First-principles data

We ran r²SCAN+rVV10 on a free-standing Hf0.5Zr0.5O2 slab (parent phase: tetragonal P42/nmc, orientation: (110), cation layers: 6) (indexed on a 3.6 × 3.6 × 5.2 Å cell, Hf and Zr in alternate planes, with 1 × (3 O replaced by 2 N) on each face per 26 Å² cell) (remark: not checked against measurements; it may have no barrier to the lower form; only metastable) and found that its relative change in interlayer spacing from the bulk value for cation layers 1 and 2 (layer 1 at the face with the higher vacuum level) is -2.8 %, its relative change in interlayer spacing from the bulk value for cation layers 2 and 3 (layer 1 at the face with the higher vacuum level) is 0.7 %, its relative change in interlayer spacing from the bulk value for cation layers 3 and 4 (layer 1 at the face with the higher vacuum level) is 0.2 %, its relative change in interlayer spacing from the bulk value for cation layers 4 and 5 (layer 1 at the face with the higher vacuum level) is 0.1 % and its relative change in interlayer spacing from the bulk value for cation layers 5 and 6 (layer 1 at the face with the higher vacuum level) is -8.4 %.

We ran harmonic transition-state theory on rev-vdW-DF2 on the reaction Ta(CH3)3Cl2* → Ta(CH2)(CH3)2Cl2* + H* on Al-terminated Al3Ta(110) precovered with 7.2 Cl per nm² (1.4 nm² cell) (remark: this method missed its lab check on clean surfaces' barriers; the surface itself rearranges; the layer rearranges into a lower form than its reference; the layer has a lower arrangement that the search missed; counts from the reactant's rearranged layer; may include a further rebuilding of the surface; a lower path may have been missed; may be too fast, as any rise to the separated fragments isn't counted) and found that its decadic logarithm of the forward rate coefficient in s⁻¹ at 200 °C is -3.2, its decadic logarithm of the forward rate coefficient in s⁻¹ at 300 °C is -0.4 and its decadic logarithm of the forward rate coefficient in s⁻¹ at 400 °C is 1.6.

We ran r²SCAN+rVV10 on a Ti adatom on Ag(100) and found that its energy change when the adatom swaps with a surface atom is -0.602 eV.

When V_As near the interface of coherently strained Al0.25Ga0.75As on GaAs(001) (depth 3.5 Å in GaAs from interface 1, 4 Ga nearest neighbours) is calculated with HSE (remark: one site in one model; a metastable level; the defect moves or rebonds away from this site; not converged with the cell's size; this method missed its lab check), the ε(-1/-2) − E_VBM, GaAs is 1.18 eV, the depth of the (-1/-2) level below the GaAs conduction band minimum is 0.06 eV, the ε(-1/-2) − E_VBM, Al0.25Ga0.75As is 1.32 eV, the depth of the (-1/-2) level below the Al0.25Ga0.75As conduction band minimum is 0.25 eV, the ε(-2/-3) − E_VBM, GaAs is 0.72 eV and the depth of the (-2/-3) level below the GaAs conduction band minimum is 0.53 eV.